Computed values

When PtAuInBi in P-6m2, #187 is calculated with r2SCAN, from the Fermi surface, the mean plasma energy ħω_p is 5.31 eV.
We ran hybrid DFT (HSE06) on ZnTeSe2 in I-43m, #217 and found that its computed band-gap energy is 1.29 eV.
When Tl2TaNbO6 in R3 is calculated with DFT (r2SCAN), the computed Kane energy EP of the lowest direct interband transition is 0.00 eV.
When CaTiO2 in P63/mmc is calculated with r2SCAN+U, the heat of formation is -2.80 eV atom⁻¹.
When rhombohedral BaTiO3 in R3m is calculated with DFT (r2SCAN), the density ρ is 5.94 g/cm3, the formation energy ΔEcp relative to the most competing phases is -41 meV per atom and the cohesive energy of the solid is 6.46 eV atom⁻¹. Measurements on BaTiO3 (P4mm) find a density of 6 g/cm³ (300 K).
When SnO2 (stannic oxide) in P42/mnm, #136 (temperature: 300) is calculated with Boltzmann equation in PET-MAD, on a structure that the potential relaxed and DFT didn't, the coherence fraction κC/κL at room temperature (MLIP, BTE) is 0.00 %, the τ_4ph⁻¹/τ_tot⁻¹ for heat-carrying phonons at room temperature (machine-learned potential, Boltzmann equation) is 4.0 %, the κ-weighted median phonon MFP (MLIP, BTE, 300 K) is 67.4 nm, the phonon thermal conductivity along a at room temperature from the BTE with MLIP force constants is 37.58 W/(m·K), the b-axis lattice thermal conductivity at room temperature (machine-learned interatomic potential, phonon BTE) is 37.58 W/(m·K) and the lattice thermal conductivity κL in the c direction at room temperature from the phonon BTE with a machine learning interatomic potential is 59.71 W/(m·K). Measurements on it find a thermal conductivity of 55 W/(m K) (rutile, in the basal plane) and a thermal conductivity of 51.4 W/(m K) (tetragonal, single crystal, along c, 298 K, laser flash).
We ran DFT (PBEsol) on the (221) surface of Nb6InSb in Pm-3, #200 and found that its specific surface energy is 2.18 J/m².
When LaAcO2Te in Pmmn, #59 is calculated with r2SCAN+rVV10, the heat of formation is -3.33 eV atom⁻¹.
When InS (indium monosulfide) in Pbca, #61 is calculated with r2SCAN+rVV10, the heat of formation is -0.70 eV atom⁻¹. In experiments on InS (Pnnm), the formation enthalpy is -138.1 kJ/mol (298.15 K).
When IrAl4 in C2/m, #12 is calculated with DFT (r2SCAN), the density ρ is 5.95 g/cm3, the formation energy ΔEcp relative to the most competing phases is 25 meV per atom, the cohesive energy of the solid is 4.87 eV atom⁻¹ and the DOS(EF) is 0.27 per eV per atom.
When Zn5O8H8Br6 in P-1, #2 is calculated with r2SCAN+rVV10, the density ρ is 4.04 g/cm3, the formation energy ΔEcp relative to the most competing phases is -17 meV per atom and the cohesive energy of the solid is 3.28 eV atom⁻¹.
When WSeS (tungsten sulfoselenide) in P-3m1, #164 (temperature: 300) is calculated with r2SCAN+D4, the lattice thermal conductivity along the c axis at room temperature (BTE, r2SCAN) is 0.58 W/(m·K).
We ran DFT (r2SCAN) on Hf2CdN in P63/mmc, #194 and found that its heat of formation is -1.04 eV atom⁻¹.
We ran harmonic phonons (r2SCAN+U, with PBEsol+U's Born charges) on Sr4Ni3O9 in P321 and found that its lowest optical phonon frequency at Γ from r2SCAN+U (negative if imaginary) is 33 cm⁻¹, its ω_max(Γ) (r2SCAN+U, no LO-TO splitting) is 674 cm⁻¹, its wavenumber of the softest cell-doubling mode from r²SCAN+U (negative when imaginary) is -34 cm⁻¹, its largest imaginary phonon frequency (r2SCAN+U, reported as negative, 0 if none) is -34 cm⁻¹ and its highest r2SCAN+U phonon frequency is 680 cm⁻¹.
When the (21-31) surface of TaCuSi in P-62m, #189 is calculated with DFT (r2SCAN), the specific surface energy is 2.07 J/m².
We ran Boltzmann equation in r2SCAN on BeGa2O4 in R-3, #148 (temperature: 300) and found that its average κL at room temperature (BTE, r2SCAN) is 14.24 W/(m·K), its lowest principal lattice thermal conductivity at room temperature from the phonon Boltzmann equation with r2SCAN force constants is 11.63 W/(m·K), its ratio of largest to smallest principal lattice thermal conductivity at room temperature from the phonon Boltzmann equation at the r²SCAN level is 1.67, its r2SCAN BTE mode-averaged phonon linewidth normalized by frequency at room temperature is 0.74 % and its coherence fraction κC/(κP + κC) at room temperature from r2SCAN BTE calculations is 3.97 %.
We ran vdW-DF3-opt2 on HfPo2Te3 in Cmcm and found that its total magnetic moment per atom is 0.00 μB per atom.
When Zr5TiN6 in P-3m1 (compare: mixture) is calculated with RPBE, the GGA-RPBE atomic volume is 11.90 Å³/atom and the energy of formation E_f at the RPBE level is -1.520 eV atom⁻¹.
When Cu6Ge2HI6Br in P3m1, #156 is calculated with HSE06+D3, the computed band-gap energy is 0.99 eV.
When Cr(IO3)(SeO3) in P3, #143 is calculated with r2SCAN+U, the total magnetic moment per atom is 0.33 μB per atom.
We ran DFT (r2SCAN) on PbBi6O12 in P-1, #2 and found that its G is 27 GPa and its tensile modulus is 74 GPa.
When Be2ClF7 in Ama2, #40 is calculated with the Bethe-Salpeter equation for an X-ray absorption spectrum (on r2SCAN's bands), the Cl K-edge XANES first-peak cross section (BSE) is 1.31 Mb.
We ran r2SCAN+U on HfV3O6 in P1, #1 and found that its heat of formation is -2.83 eV atom⁻¹.
We ran DFT (r2SCAN) on half-Heusler VCoSb and found that its atomic volume is 16.4 Å³/atom.